Calculated properties

| Formula | Case | Functional | Remark | Segregation energy at the most stable site, relative to the most stable site in bulk Ir (negative = bound) [eV] |
|---|---|---|---|---|
| Cl at the Σ9 (114)[1-10] symmetric tilt grain boundary in fcc Ir | 0.8 solute atoms per nm² | r²SCAN | this method missed its lab check; a lower structure may exist | -2.15 |